DFT (r2SCAN) run on La3Pt2Au4 (C2/m) finished: ρλ figure of merit along the worst transport axis = 26.7 ×10⁻¹⁶ Ω m²